Computed values

Crystal	Symmetry	System	Method	Remark	Result
CuSr2O2At	#166	Co_{Cu} center, 1 in 4	r2SCAN	-	calculated largest Eg near the Fermi energy 2.073 eV; calculated energy gap between occupied and unoccupied states 2.073 eV
cadmium cyanamide (CdCN2)	#122	(110) surface, 10.3 Å film	PBEsol	-	calculated E_gap 2.2 eV
VHfSe3Te	#8	sheet, 2 layers	rVV10	doubtful	workfunction 5.3 eV
NbCu2	I4/mmm	(100) surface, 4.1 Å film	r2SCAN	-	surface energy per unit area 2.2 J/m2